formula  symmetry  case  method  remark  result
Ir5V  Cmmm  (100)-oriented surface, slab thickness = 5.7 Å  r²SCAN  -  density of states within about 0.2 eV of the Fermi level 1.172 states/eV per atom
r-Al2Ti  -  Ta-on-Ti substitution, 1-in-8 replacement  r²SCAN  -  lattice constant a 3.950 Å; lattice constant c 24.19 Å; mean distance from the doped site to its 12 nearest neighbours 2.830 Å; change in volume per atom 0.144 %
CGeSi  P1  neutral H interstitial, relative to the pure elements, supercell of 48 atoms  PBEsol  -  defect formation energy 0.20 eV
europium dihydride  Pnma  (001)-oriented surface, slab thickness = 3.5 Å  BEEF-vdW  -  net moment 2.33 μB per atom
MoPdTa2  P4/mmm  Sc-on-Ta substitution, 1-in-16 replacement  PBEsol  -  density of states within about 0.4 eV of the Fermi level 0.780 states/eV per atom
YPt2In  P21/m  (100) surface, 10.5 Å film  r2SCAN+SOC  -  work function 3.61 eV
tau-manganese aluminum  P4/mmm  Nb-on-Al substitution, 6.25% Nb doping  PBEsol+DMFT  -  largest lasting moment of a d shell in the paramagnet 2.511 μB; largest instantaneous moment of a d shell 2.929 μB
GaInLa2  Fm-3m  (110)-oriented surface, slab thickness = 13.5 Å  r2SCAN+D3(BJ)-ATM  -  work function 3.10 eV
Mg4RbSb3  R-3m  neutral vacant Mg site (3-fold site), 32-atom simulation cell  HSE06  -  calculated widest gap near the Fermi level 0.722 eV; calculated gap between filled and empty levels 0.000 eV
BBr3Cl2Sc4  C2/m  (010)-oriented surface, slab thickness = 3.6 Å  HSE06  doubtful: it includes the strain energy of another functional's geometry  surface energy 0.66 J/m²
As2BeK4  R-3m  neutral vacant Be site, 49-atom simulation cell  DD-RSH-CAM  doubtful  calculated widest gap near the Fermi level 1.599 eV
hexagonal Sb2Te  P-3m1  Ga-on-Sb substitution (site 2 of 3), 1-in-24 replacement  HSE06+D3(BJ)  -  density of states within about 0.4 eV of the Fermi level 0.165 states/eV per atom
Ag2GeTe3  Cmc21  (110)-oriented surface, slab thickness = 6.6 Å  r²SCAN  -  electron affinity 4.36 eV
TiAu2  I4/mmm  Sc substituting for Au, 1 in 18  PBEsol  -  substitution energy 0.92 eV
CdCu2SiTe4  Aem2  -  r²SCAN  -  density of states within about 0.4 eV of the Fermi level 0.242 states/eV per atom
BiF6Fr2  P-3m1  (10-11)-oriented surface, slab thickness = 7.6 Å  HSE06  -  calculated band gap 0.00 eV
O5VW  C2/c  -  PET-OMat-S (machine-learned potential)  -  volume 15.5 Å³ per atom
MoTaW5  Fmm2  (100)-oriented surface, slab thickness = 7.9 Å  r²SCAN  -  calculated band gap 0.00 eV
Au2InNi  P4/mmm  neutral In-on-Ni antisite defect, relative to the pure elements, supercell of 32 atoms  PBEsol  -  defect formation energy 0.60 eV
gamma-palladous chloride  P21/c  2D sheet, 4-layer slab  HSE06  -  mean electron mass 0.75 electron masses
CuAu-ordered CuInS2  P-4m2  Sb substituting for In, 1 in 8  r²SCAN  -  lattice constant a 3.953 Å; lattice constant c 5.504 Å; mean distance from the doped site to its 4 nearest neighbours 2.653 Å; change in volume per atom 1.343 %
BaNaNbO6Zr  F-43m  neutral O interstitial, 30-atom simulation cell  r²SCAN  -  largest shift of a host atom 0.688 Å
CoMn  Pmma  (100)-oriented surface, slab thickness = 5.8 Å  r2SCAN+SOC  doubtful  work function 4.76 eV
Pd3Pt  P-6m2  (11-20)-oriented surface, slab thickness = 8.2 Å  HSE06  doubtful: it includes the strain energy of another functional's geometry  surface energy 1.68 J/m²